Formula	Symmetry	System	Functional	Result
hexagonal Ca1 Mg3	P6_3/mmc	(10-11) surface plane, 7.9 Å thick layer	PET-OMAD-S (machine-learned potential)	surface energy 0.64 J/m2
2H-TaS2	-	atomically thin sheet, thickness of 4 layers	rev-vdW-DF2	cleavage energy 0.38 J/m2
triclinic Fr1 Ga1 S1 Se1	P-1	(100) surface plane, 11.1 Å thick layer	hybrid DFT (HSE06)	computed smallest direct gap 3.351 eV
monoclinic Ag5 Au4 In1	C2/m	-	DFT (PBEsol)	bulk modulus 134 GPa